cubic HgIn2S4 (Fd-3m) | AMSET without the carriers' screening of phonons (r²SCAN's bands fitted to HSE06's, with spin-orbit coupling) | electron mobility at 900 K (AMSET) 80 cm²/Vs | AMSET power factor at 900 K and optimal electron doping 3.8 μW/(cm K²) | AMSET thermopower at n = 10¹⁹ cm⁻³ and T = 900 K -177 μV K⁻¹ | ZT at optimal n-type doping (T = 900 K, assumed κ_L) 0.27 | AMSET electron mobility along the second-best axis at 900 K 80 cm²/Vs | intrinsic electron–polar-phonon scattering rate at 900 K 161.9 per ps
LiHgI3 (Cmc21) | AMSET without the carriers' screening of phonons (r²SCAN's bands fitted to HSE06's, with spin-orbit coupling) | electron mobility at 900 K (AMSET) 3 cm²/Vs | AMSET power factor at 900 K and optimal electron doping 3.2 μW/(cm K²) | AMSET thermopower at n = 10¹⁹ cm⁻³ and T = 900 K -412 μV K⁻¹ | ZT at optimal n-type doping (T = 900 K, assumed κ_L) 0.24 | AMSET electron mobility along the second-best axis at 900 K 4 cm²/Vs | intrinsic electron–polar-phonon scattering rate at 900 K 745.7 per ps